Calculated properties

With DFT (r2SCAN), we obtain for an O atom (bonded to 1 In, 1 Ga and 1 Zn; 3.17 Å from the defect) at an O vacancy holding two H (charge +2; as one H on metal and a hydroxyl; the missing O was bonded to 2 In and 1 Ga; nearest metals Ga at 1.7 Å, In at 2.0 Å, In at 2.4 Å, Ga at 3.3 Å and Zn at 3.8 Å) in underdense amorphous InGaZnO₄ of density 4.75 g/cm³ (remark: such values missed their lab check; a learned potential made the glass) a ¹⁷O QCC (C_Q) of 5.03 MHz and an asymmetry parameter η of the electric field gradient tensor of 0.88.